{"formula": "AlTa4S8", "sg": "P63/mmc", "xc": "r2SCAN", "computed band gap [eV]": 0.0}
{"formula": "BaAgAuTe2", "sg": "Cmme", "xc": "HSE06", "computed band gap [eV]": 1.1}